First-principles data

At the ωB97M-V//r²SCAN+rVV10 level, H2O2 adsorbate on the (110) face of fluorinated rutile TiO2, 5.2 terminal F/nm² and 5.2 bridging F/nm² (molecular adsorbate, areal density 0.87 nm⁻²) (remark: not checked against measurements; depends on the slab's thickness; the surface is metastable, as it has a lower form) shows an energy of adsorption, negative when adsorption is favorable of -0.34 eV.

At the r²SCAN+rVV10//rev-vdW-DF2 level, additional F adatom on Mo(110) already carrying 7.1 F atoms/nm² (simulation cell of 1.12 nm² in the surface plane) (remark: the same calculation in rev-vdW-DF2 missed its lab check on clean surfaces; the layer rearranges into a higher form than its reference, and a lower one may exist) shows an Ead (negative = bound) of -4.94 eV and an adsorption energy penalty vs. the clean surface (positive = weaker binding) of 0.20 eV.

At the vdW-DF2 level, C2H6/O-terminated TiN(111), O filling the next N layer, one in three O bearing H (molecular adsorbate, areal density 1.08 nm⁻²) (remark: not checked against measurements; an idealized termination) shows an energy of adsorption, negative when adsorption is favorable of -0.27 eV.

According to rev-vdW-DF2//r²SCAN+rVV10, hexafluoroacetylacetone (enol) adsorbed on fluorinated monoclinic HfO2(-111), with 18.3 F per nm² (molecular adsorbate, areal density 0.76 nm⁻²) (remark: not checked against measurements; the surface is metastable, as it has a lower form; a bond of the surface opens) has an energy of adsorption, negative when adsorption is favorable of -0.63 eV.

According to rev-vdW-DF2//r²SCAN+rVV10, adsorbed SiH2I2 on a dried amorphous SiO2 surface having strained, exposed Si atoms and 1.4 free OH groups per nm² (molecular adsorbate, areal density 0.69 nm⁻²) (remark: the same calculation in r2SCAN+rVV10 missed its lab check; one small patch, and a learned potential made the glass; the surface is metastable, as it has a lower form; at best metastable, as a reacted form is lower in r2SCAN+rVV10) has an energy of adsorption, negative when adsorption is favorable of -0.60 eV.

According to r²SCAN+rVV10//rev-vdW-DF2, (CH3)3CNH2_ads on tungsten (110) (remark: the same calculation in rev-vdW-DF2 missed its lab check) has an Ead (negative = bound) of -1.60 eV and a formation energy relative to CH4(g), NH3(g) and H2(g) of 1.33 eV.

According to rev-vdW-DF2//r²SCAN+rVV10, Mo(CO)6 adsorbed on amorphous Si3N4 with 4.3 NH2 and 4.3 NH per nm² (coverage 0.86 per nm², intact) (remark: not checked against measurements; one small patch, and a learned potential made the glass; the surface is metastable, as it has a lower form; at best metastable, as a reacted form is lower in r2SCAN+rVV10) has an energy of adsorption, negative when adsorption is favorable of -0.40 eV.

At the r²SCAN+rVV10 level, SnCl4-adsorbed hydroxylated m-ZrO2 (-111) surface, 4.5 bridging OH groups/nm² (molecular adsorbate, areal density 0.75 nm⁻²) (remark: not checked against measurements; a bond of the surface opens) shows an energy of adsorption, negative when adsorption is favorable of -2.75 eV.

According to rev-vdW-DF2, Ir(EtCp)(cod) adsorbed on Ir(111) precovered with 3.7 NH per nm² (1.61 nm² cell, cod: 1,5-cyclooctadiene) (remark: this method missed its lab check on clean surfaces; the search may have missed a lower arrangement of the layer) has an Ead (negative = bound) of -1.13 eV.

At the RPBE-D3//r²SCAN+rVV10 level, SiHMe3 adsorbed on amorphous Al2O3 with 7.2 OH per nm² (molecular adsorbate, areal density 0.90 nm⁻²) (remark: not checked against measurements; one small patch, and a learned potential made the glass; the surface is metastable, as it has a lower form) shows an energy of adsorption, negative when adsorption is favorable of -0.57 eV.

According to RPBE//rev-vdW-DF2, cyclo[CH2CH2CH2CH2CHCH] adsorbed on Ru(10-15) (remark: the same calculation in rev-vdW-DF2 missed its lab check) has an Ead (negative = bound) of -0.61 eV and a formation energy with CH4(g) and H2(g) as reference states of 5.41 eV.

According to rev-vdW-DF2//r²SCAN+rVV10, Cr(CO)6 on the bare p(2×2)-reconstructed Si(100) surface with buckled dimers (molecular adsorbate, areal density 0.85 nm⁻²) (remark: the same calculation in r2SCAN+rVV10 missed its lab check) has an energy of adsorption, negative when adsorption is favorable of -0.54 eV.